Computed values

compound & space group & functional & remark & result \\
\hline
Ca2MgS3 & P-3m1 & DFT-r2SCAN & - & elastic constant C13 39.49 GPa; elastic constant C33 124.0 GPa; elastic constant C44 47.87 GPa; Poisson's ratio (Hill average) 0.233; longitudinal speed of sound in a polycrystal 6.913 km/s; transverse speed of sound in a polycrystal 4.079 km/s \\
ZnCdH4F8 & F222 & DFT-PBEsol & doubtful: two programs disagree under PBEsol & hole mass (harmonic mean over directions) 2.499 m_e \\